Calculated properties

triclinic LiMg<sub>3</sub>InTeSe<sub>4</sub> (space group P1) by HSE06 => calculated band gap 2.98 eV
GeSi3C4 (space group P63mc), (10-12) surface by r²SCAN+rVV10 (remark: may be polar) => surface energy 3.34 J/m2